Q: What does DFT-HSE06 give for an added O atom (bonded to 1 H at 0.96 Å and 1 Si at 1.64 Å with an angle of 121°; 0.3 Å into the amorphous SiO2 from the Si/SiO2 interface at the channel's upper face) at a Si dangling bond (backed by two Si and one O) with added OH (charge 0; 0.2 Å into the amorphous SiO2 from the Si/SiO2 interface at the channel's upper face) in a stack of HfO2/SiO2 on Si(001) (remark: one small model of the interface)?
A: The ground-state intrinsic atomic orbital (IAO) charge on the oxygen atom is -0.82 e.